DFT results

1. ordered In<sub>0.8</sub>Ga<sub>0.2</sub>N(1 0 1) surface (space group P2<sub>1</sub>): r2SCAN meta-GGA surface energy 1.7 J/m2